Computed values

r²SCAN gives La2CuInSe5 [Pnma] a bulk elastic modulus of 69 GPa. r²SCAN predicts that Dy2Cr2Fe12Al3 [R-3m] has a bulk elastic modulus of 116 GPa. r²SCAN+U predicts that tetragonal Ca3Mn2Si3O12 [I41/a] has a bulk elastic modulus of 149 GPa. r²SCAN predicts that HfVGe [I4/mmm] has a bulk elastic modulus of 142 GPa. r²SCAN+rVV10 gives orthorhombic Rb2S5 (dirubidium pentasulfide) [P212121] a bulk elastic modulus of 16 GPa. r²SCAN gives tetragonal Hf2Au intermetallic [I4/mmm] a bulk elastic modulus of 144 GPa. r²SCAN+rVV10 gives trigonal TiNb2C3 (titanium niobium carbide) [P-3m1] a bulk elastic modulus of 299 GPa. r²SCAN predicts that triclinic TiSbO4 [P-1] has a bulk elastic modulus of 134 GPa. r²SCAN gives tetragonal TbFeGe (terbium iron germanide) [P4/nmm] a bulk elastic modulus of 95 GPa. r²SCAN predicts that Pb2ScSbO6 [C2/c] has a bulk elastic modulus of 139 GPa. r²SCAN predicts that Zr2AlN MAX phase has a bulk elastic modulus of 151 GPa. r²SCAN predicts that tetragonal Ba3TaNb4O15 (barium tantalum niobium oxide) [P4/mbm] has a bulk elastic modulus of 170 GPa.